Simulation summary

With r2SCAN, we obtain for orthorhombic PdSc2O4 [Immm, #71] a crystal density of 4.93 g cm⁻³, an energy above the lowest-energy combination of other phases of 126 meV atom⁻¹ and a cohesive energy of 6.16 eV/atom.